First-principles data

monoclinic HfO2, Nb(Hf)–N(i), q = +2 by DFT (r2SCAN) (remark: such values missed their lab check, which had only other elements) → ΔEB(Hf 4f) w.r.t. perfect bulk (initial-state approx., 1 atom, 3.1 Å from defect center) 0.60 eV, ΔEB(Hf 4f) w.r.t. perfect bulk (initial-state approx., 1 atom, 3.3 Å from defect center) 0.62 eV, ΔEB(Hf 4f) w.r.t. perfect bulk (initial-state approx., 1 atom, 3.5 Å from defect center) 0.60 eV, ΔEB(Hf 4f) w.r.t. perfect bulk (initial-state approx., 1 atom, 3.6 Å from defect center) 0.40 eV